First-principles data

## CsTlIn2Cl4 (P2/m)
MS2 results
remark: doubtful
hole effective mass (harmonic mean over directions): 1.574 mₑ

## PbBe3TeSSe2 (Cm)
r²SCAN results
remark: doubtful
hole effective mass (harmonic mean over directions): 0.614 mₑ

## half-Heusler ZrRuTe
HSE results
remark: doubtful
hole effective mass (harmonic mean over directions): 0.655 mₑ

## BaPbMgO2Br2 (Cm)
r2SCAN+rVV10 results
hole effective mass (harmonic mean over directions): 2.036 mₑ

## BaSr2O3 (P-3m1)
TASK results
remark: doubtful
hole effective mass (harmonic mean over directions): 1.258 mₑ

## HfSnS4 (Pnc2)
rSCAN results
hole effective mass (harmonic mean over directions): 0.374 mₑ
SnS2–HfS2 mixing energy (Pbcn endmembers as reference): 10.51 meV/atom

## ZrSe2I2 (C2/m)
r2SCAN+D3(BJ)-ATM results
hole effective mass (harmonic mean over directions): 1.641 mₑ

## CsRbS (R-3m)
GGA-PBEsol results
remark: doubtful
hole effective mass (harmonic mean over directions): 2.427 mₑ

## CaMgZnWO6 (R3)
r2SCAN+D3(BJ) results
remark: doubtful
hole effective mass (harmonic mean over directions): 3.313 mₑ

## GaAl3As2Sb2 (Cm)
LDA results
hole effective mass (harmonic mean over directions): 0.165 mₑ

## MgBeCd4Se2Te4 (C2)
OFR2 results
hole effective mass (harmonic mean over directions): 0.271 mₑ
BeCd2SeTe2–MgCd2SeTe2 mixing energy (Imm2 endmembers as reference): -8.923 meV/atom

## calcium orthogermanate (Fddd)
GGA-PBEsol results
hole effective mass (harmonic mean over directions): 1.559 mₑ
G_VRH: 43.06 GPa
isotropic Young's modulus in the Voigt–Reuss–Hill (VRH) scheme: 112.7 GPa
ν (Hill average): 0.309
longitudinal sound speed in the polycrystalline material: 6.465 km/s

## Al4SiGe3P4 (Cm)
r²SCAN results
hole effective mass (harmonic mean over directions): 0.226 mₑ
highest Γ-point phonon frequency of the simulation cell: 441.7 cm-1
AlSiP–AlGeP mixing energy (R3m endmembers as reference): 8.687 meV/atom

## KCaAs (P4/nmm)
TASK results
remark: doubtful
hole effective mass (harmonic mean over directions): 3.096 mₑ

## ScAgSSe (R3m)
GGA-PBEsol results
hole effective mass (harmonic mean over directions): 0.360 mₑ
G_VRH: 20.55 GPa
isotropic Young's modulus in the Voigt–Reuss–Hill (VRH) scheme: 56.37 GPa
elastic tensor component C11: 99.85 GPa
elastic tensor component C12: 44.90 GPa

## In4Al3P6As (R3m)
r2SCAN+D3(BJ)-ATM results
hole effective mass (harmonic mean over directions): 0.298 mₑ

## LiSrAs (P63/mmc)
SOGGA11 results
hole effective mass (harmonic mean over directions): 0.313 mₑ
G_VRH: 34.76 GPa
isotropic Young's modulus in the Voigt–Reuss–Hill (VRH) scheme: 81.94 GPa
elastic tensor component C11: 100.5 GPa
elastic tensor component C12: 19.91 GPa

## Ba2Lu2O5 (Ima2)
r2SCAN+D3(BJ)-ATM results
remark: doubtful
hole effective mass (harmonic mean over directions): 0.905 mₑ

## SrMgAsCl (R3m)
GGA-PBEsol results
remark: doubtful
hole effective mass (harmonic mean over directions): 0.417 mₑ

## HgBe5S3Se3 (P3m1)
BEEF-vdW results
hole effective mass (harmonic mean over directions): 0.721 mₑ

## MgHg2Te3 (Cmc21)
r2SCAN+D4 results
hole effective mass (harmonic mean over directions): 0.201 mₑ

## SrCaTi2N4 (P4mm)
GGA-PBEsol results
hole effective mass (harmonic mean over directions): 0.349 mₑ
G_VRH: 38.00 GPa
isotropic Young's modulus in the Voigt–Reuss–Hill (VRH) scheme: 104.3 GPa
elastic tensor component C11: 182.6 GPa
elastic tensor component C12: 175.1 GPa

## Al3PAs2 (P3m1)
r²SCAN results
hole effective mass (harmonic mean over directions): 0.378 mₑ

## BeCdGeSO3 (P1)
r2SCAN+D3(BJ) results
remark: doubtful
hole effective mass (harmonic mean over directions): 2.001 mₑ